As1 K2 Mg2 P1 in P4mm, #99 / DFT (r2SCAN) / formation energy -0.83 eV/atom
Ca2 Cu1 Zn3 in R-3m, #166 / TPSS / formation energy -0.18 eV/atom